DFT (r2SCAN) predicts that ordered Cs₀.₅Na₀.₅H (space group Cmce, #64) has a ΔEf of -0.24 eV per atom.